Calculated properties

PtIr$_2$Ti$_3$ (space group P4/mmm, #123), biaxial ε$_∥$ = -2.4%, (001) plane
functional: r²SCAN
volume: 14.6 Å^3/atom

Al$_5$Ga$_2$P$_4$Sb$_3$ (space group R3m, #160)
functional: PET-OMat-S (machine-learned potential)
volume: 24.6 Å^3/atom